r²SCAN run on SrRhBi (Pnma) finished: √⟨v_F²⟩ = 4.11 10⁵ m/s, unscreened plasma frequency along a = 2.70 eV, unscreened plasma frequency along b = 3.65 eV, ω_p,c = 3.05 eV